Calculated properties

We ran r2SCAN on monoclinic Nb3Co3Ni5 [Cm] (remark: doubtful: it includes the strain energy of another functional's geometry) and found that its enthalpy of mixing ΔH_mix from the C2/m end members Nb3Co8 and Nb3Ni8 is 22.32 meV per atom.